- monoclinic C5H13Cl3N2Zn [P2_1]: optB88-vdW calculated band-gap energy 5.48 eV
- trigonal Ga2Sb2NP3 [P3m1], fixed Ga2Al2NP3 cell: HSE06 calculated band-gap energy 0.00 eV
- γ-selenium(IV) oxide [Pmc2_1], under +3.6% shear between [001] and [100]: TASK calculated band-gap energy 4.60 eV
- orthorhombic RbCs3OCl2 [Immm]: r²SCAN calculated band-gap energy 0.88 eV
- Ta2TiSiC4 [P3m1], +2% biaxial strain in the (10-10) plane, other dimensions held: N12 calculated band-gap energy 0.00 eV
- rhombohedral Ni6Se [R-3m]: LDA calculated band-gap energy 0.00 eV
- orthorhombic CuNaSe [Cmme]: DD-r²SCANH calculated band-gap energy 3.46 eV
- L12 Ir3Ti, P = 4 GPa: HSE06 calculated band-gap energy 0.00 eV
- hexagonal close-packed aluminium, P = 5 GPa: GW (G0W0 from PBEsol) calculated band-gap energy 0.00 eV; vs measured: Al (Fm-3m) at ambient pressure: band gap = 0 eV (a metal, no gap)
- monoclinic CaBa3Te2Se2 [Pm]: AM05 calculated band-gap energy 1.91 eV
- triclinic C11H7AuIN [P-1]: HSE06+D3(BJ) calculated band-gap energy 3.45 eV
- orthorhombic W2VSi6 [Immm], P = 4 GPa: PBEsol calculated band-gap energy 0.00 eV
- orthorhombic Rh5Ta3 [Cmmm], ε_biax = +2.4% in the (010) plane: mBEEF calculated band-gap energy 0.00 eV
- monoclinic KBrI6 [C2/m]: LDA calculated band-gap energy 0.73 eV
- rhombohedral Be5Cd2S7 [R3m]: HSE06 calculated band-gap energy 2.61 eV
- tetragonal Ni3Ti5 [P4/mmm], ε_biax = +2.4% in the (001) plane: LDA calculated band-gap energy 0.00 eV